Compound, Symmetry, System, Functional, Remark, net reaction energy per atom removed [eV]
amorphous AlF3, -, "reaction Al* + 3 F* + Ga(NMe2)3(g) → Al vacancy + AlF2(NMe2)(g) + GaF(NMe2)2(g) at a top Al atom (originally bonded to 5 F), 1.39 nm² cell", r2SCAN+rVV10, this method missed its lab check on which materials etch; one site of one small amorphous model, 4.55
"amorphous-phase HfO₂, θ(F) = 6.7 nm⁻²", -, "reaction Hf* + 4 F* + 4 Al(CH3)3(g) → Hf vacancy + Hf(CH3)4(g) + 4 AlF(CH3)2(g) at a top Hf atom (originally bonded to 5 F and 1 O), 1.19 nm² cell", RPBE//r2SCAN+rVV10, "r2SCAN+rVV10 missed its lab check on which materials etch; one patch of a glass that a learned potential made; the surface is metastable, as it has a lower form", 2.84
ZnF₂ (110), -, "reaction Zn* + 2 F* + CH3OH(g) → Zn vacancy + ZnF(OCH3)(g) + HF(g) at a top Zn atom (originally bonded to 5 F), 1.65 nm² cell", r2SCAN+rVV10, this method missed its lab check on which materials etch, 4.39
HfF₄(s), C2/c, etch reaction HfF4(s) + 3 CF3COOH(g) → HfF(CF3COO)3(g) + 3 HF(g), r2SCAN+rVV10, -, 3.17
ZrF₄(1̄11) in the β phase, -, "reaction Zr* + 4 F* + 4 Sn(acac)2(g) → Zr vacancy + Zr(acac)4(g) + 4 SnF(acac)(g) at a top Zr atom (originally bonded to 6 F), 1.80 nm² cell", rev-vdW-DF2//r2SCAN+rVV10, r2SCAN+rVV10 missed its lab check on which materials etch, 1.42
CaF₂ (111), -, "reaction Ca* + 2 F* + HCl(g) → Ca vacancy + CaFCl(g) + HF(g) at a top Ca atom (originally bonded to 7 F), 1.52 nm² cell", RPBE//r2SCAN+rVV10, r2SCAN+rVV10 missed its lab check on which materials etch, 4.55
MgF₂(s), P42/mnm, etch reaction MgF2(s) + CH3OH(g) → MgF(OCH3)(g) + HF(g), HSE06-D3(BJ)//r2SCAN+rVV10, only r2SCAN+rVV10 has a lab check's verdict, 4.87
"fluorinated β-Ga2O3(010), with 11.6 F per nm²", -, "reaction Ga* + 3 F* + 3 CH4(g) → Ga vacancy + Ga(CH3)3(g) + 3 HF(g) at a top Ga atom (originally bonded to 3 F and 2 O), 1.37 nm² cell", RPBE//r2SCAN+rVV10, "r2SCAN+rVV10 missed its lab check on which materials etch; the surface is metastable, as it has a lower form", 5.08
NiCl₂ (101̄4), -, "reaction Ni* + 2 Cl* + THF(g) → Ni vacancy + NiCl2(THF)(g) at a top Ni atom (originally bonded to 5 Cl), 1.44 nm² cell", RPBE//r2SCAN+rVV10, not checked against measurements, 1.00
bulk YF3, Pnma, etch reaction YF3(s) + 2 H2(g) → YH2F(g) + 2 HF(g), HSE06-D3(BJ)//r2SCAN+rVV10, only r2SCAN+rVV10 has a lab check's verdict, 9.06
MgCl₂ (101̄4), -, "reaction Mg* + 2 Cl* + DME(g) → Mg vacancy + MgCl2(DME)(g) (DME = 1,2-dimethoxyethane) at a top Mg atom (originally bonded to 5 Cl), 1.56 nm² cell", RPBE//r2SCAN+rVV10, not checked against measurements, 0.76
MnCl₂(s), R-3m, etch reaction MnCl2(s) + TMEDA(g) → MnCl2(TMEDA)(g) (TMEDA = tetramethylethylenediamine), r2SCAN+rVV10, -, 0.21
HfOF₂ (amorphous), -, "reaction Hf* + 4 F* + 2 HBr(g) → Hf vacancy + HfF2Br2(g) + 2 HF(g) at a top Hf atom (originally bonded to 6 F), 1.39 nm² cell", r2SCAN+rVV10, this method missed its lab check on which materials etch; one site of one small amorphous model, 3.31
CuCl₂ (001), -, "reaction Cu* + 2 Cl* + 2 NH3(g) → Cu vacancy + CuCl2(NH3)2(g) at a top Cu atom (originally bonded to 4 Cl), 1.67 nm² cell", HSE06-D3(BJ)//r2SCAN+rVV10, not checked against measurements; a lower magnetic state may exist; its electronic state is in doubt, 1.34
"clean In₂O₃(111), bixbyite (D5_3) structure", -, "reaction In* + 3 CH3COOH(g) → In vacancy holding 3 H + In(CH3COO)3(g) at a top In atom (originally bonded to 5 O), 1.78 nm² cell", r2SCAN+rVV10, this method missed its lab check on which materials etch, -1.02
LaCl₃ (101̄0), -, "reaction La* + 3 Cl* + THF(g) → La vacancy + LaCl3(THF)(g) at a top La atom (originally bonded to 8 Cl), 1.96 nm² cell", HSE06-D3(BJ)//r2SCAN+rVV10, not checked against measurements, 3.78
fluorinated w-ZnO(101̄0) (11.9 F/nm²), -, "reaction Zn* + 2 F* + CH4(g) → Zn vacancy + ZnF(CH3)(g) + HF(g) at a top Zn atom (originally bonded to 4 F and 1 O), 1.34 nm² cell", r2SCAN+rVV10, "this method missed its lab check on which materials etch; the surface is metastable, as it has a lower form", 3.38
AlOF (amorphous), -, "reaction Al* + 3 F* + 3 SiCl4(g) → Al vacancy + AlCl3(g) + 3 SiFCl3(g) at a top Al atom (originally bonded to 4 F and 2 O), in a rebuilt form of the surface, 1.39 nm² cell", r2SCAN+rVV10, this method missed its lab check on which materials etch; one site of one small amorphous model, 4.63
bulk Cu2O, Pn-3m, etch reaction 1/2 Cu2O(s) + HCOOH(g) → Cu(HCOO)(g) + 0.5 H2O(g), rev-vdW-DF2//r2SCAN+rVV10, only r2SCAN+rVV10 has a lab check's verdict, 2.26
Sc₂O₃(s), Ia-3, etch reaction 1/2 Sc2O3(s) + 3 HCOOH(g) → Sc(HCOO)3(g) + 1.5 H2O(g), rev-vdW-DF2//r2SCAN+rVV10, only r2SCAN+rVV10 has a lab check's verdict, 0.73
HfF₄(s), C2/c, etch reaction HfF4(s) + CH3SH(g) → HfF3(SCH3)(g) + HF(g), HSE06-D3(BJ)//r2SCAN+rVV10, only r2SCAN+rVV10 has a lab check's verdict, 3.24
"fluorinated monoclinic ZrO2(-111), with 18.0 F per nm²", -, "reaction Zr* + 4 F* + 2 Sn(acac)2(g) → Zr vacancy + ZrF2(acac)2(g) + 2 SnF(acac)(g) at a top Zr atom (originally bonded to already come out onto the surface, 6.4 Å from its site, and has 6 F), in a rebuilt form of the surface, 1.33 nm² cell", RPBE//r2SCAN+rVV10, "r2SCAN+rVV10 missed its lab check on which materials etch; the surface has many rebuilt forms, and lower ones may exist; the surface is metastable, as it has a lower form", 0.07
"amorphous-phase Al₂O₃, θ(F) = 7.2 nm⁻²", -, "reaction Al* + 3 F* + CO(g) → Al vacancy + AlF3(CO)(g) at a top Al atom (originally bonded to 2 O and 2 F), 1.11 nm² cell", RPBE//r2SCAN+rVV10, "not checked against measurements; one patch of a glass that a learned potential made; the surface is metastable, as it has a lower form", 1.24
MgO(s), Fm-3m, etch reaction MgO(s) + 2 HCl(g) + CO(g) → MgCl2(CO)(g) + H2O(g), HSE06-D3(BJ)//r2SCAN+rVV10, only r2SCAN+rVV10 has a lab check's verdict, 1.19
ScF₃(100) (5-fold-coordinated site), -, "reaction Sc* + 3 F* + 2 Sn(acac)2(g) → Sc vacancy + ScF(acac)2(g) + 2 SnF(acac)(g) at a top Sc atom (originally bonded to 5 F), 1.62 nm² cell", ωB97M-V//r2SCAN+rVV10, r2SCAN+rVV10 missed its lab check on which materials etch; the vacancy's form may be peculiar to r2SCAN+rVV10, 3.83
InF₃ (011̄2), -, "reaction In* + 3 F* + Si(CH3)3(OCH3)(g) → In vacancy + InF2(OCH3)(g) + SiF(CH3)3(g) at a top In atom (originally bonded to 6 F), 1.17 nm² cell", r2SCAN+rVV10, this method missed its lab check on which materials etch, 4.82
Ir(111) with an adatom, -, "reaction Ir* + 2 HCl(g) + CO(g) → IrCl2(CO)(g) + H2(g) at the added Ir atom (originally bonded to 3 Ir), 1.59 nm² cell", r2SCAN+rVV10, not checked against measurements, -0.92
surface-fluorinated rutile-type SnO₂(110) with an areal F density of 9.3 nm⁻², -, "reaction Sn* + 4 F* + 3 SiH4(g) → Sn vacancy + SnH3F(g) + 3 SiH3F(g) at a top Sn atom (originally bonded to 5 O and 1 F), 1.29 nm² cell", ωB97M-V//r2SCAN+rVV10, r2SCAN+rVV10 missed its lab check on which materials etch; sensitive to the slab's thickness, 3.40
SnF₄ (001), -, "reaction Sn* + 4 F* + 2 HNMe2(g) → Sn vacancy + SnF2(NMe2)2(g) + 2 HF(g) at a top Sn atom (originally bonded to 6 F), 1.65 nm² cell", RPBE//r2SCAN+rVV10, r2SCAN+rVV10 missed its lab check on which materials etch, 2.49
"fluorinated anatase TiO2(101), with 10.3 F per nm²", -, "reaction Ti* + 4 F* + 4 CH4(g) → Ti vacancy + Ti(CH3)4(g) + 4 HF(g) at a top Ti atom (originally bonded to 4 O and 2 F), 1.16 nm² cell", HSE06-D3(BJ)//r2SCAN+rVV10, r2SCAN+rVV10 missed its lab check on which materials etch, 12.46
fluorinated (1̄11) facet of m-ZrO₂ carrying 18.0 F per square nanometre, -, "reaction Zr* + 4 F* + SiBr4(g) → Zr vacancy + ZrF3Br(g) + SiFBr3(g) at a top Zr atom (originally bonded to already come out onto the surface, 6.4 Å from its site, and has 6 F), in a rebuilt form of the surface, 1.33 nm² cell", RPBE//r2SCAN+rVV10, "r2SCAN+rVV10 missed its lab check on which materials etch; the surface has many rebuilt forms, and lower ones may exist; the surface is metastable, as it has a lower form", 0.67